a-HfO2 surface, OH coverage 6.7 nm⁻², reaction O-Hf(NEtMe)3* + H2O → O-Hf(NEtMe)2(OH)* + HNEtMe (co-reactant's ligand exchange; following O-H* + Hf(NEtMe)4 → O-Hf(NEtMe)3* + HNEtMe; the grafted Hf is bonded to two O and one OH of the surface), 1.19 nm² surface cell | r2SCAN+rVV10 (remark: one patch of a glass that a learned potential made; the reference surface relaxed to a lower form) | length of the new Hf-O bond in the product: 2.05 Å